Simulation summary

crystal; space group; case; functional; result
ordered CdSe0.5S0.5; P-4m2, no. 115; +1.5% biaxial strain parallel to (001); SCAN; "total energy per atom referenced to zero strain 1.513 meV atom⁻¹; average of the two in-plane principal stresses (tension taken as positive) 0.597 GPa"
CoPt2Cu2; R3m; -3% uniaxial strain along [11-20]; PET-OMat-S (machine-learned potential); "total energy per atom referenced to zero strain 10.67 meV atom⁻¹; uniaxial stress σ (positive in tension) -9.024 GPa"
Ge5 Si7; P3m1, no. 156; -0.5% biaxial strain parallel to (10-10); DFT-PBE; "total energy per atom referenced to zero strain 0.624 meV atom⁻¹; average of the two in-plane principal stresses (tension taken as positive) -0.934 GPa"
ordered Si0.5Ge0.25Sn0.25; P-6m2, no. 187; +2.4% biaxial strain parallel to (0001); GFN1-xTB (tight binding); "total energy per atom referenced to zero strain 10.62 meV atom⁻¹; average of the two in-plane principal stresses (tension taken as positive) 2.801 GPa"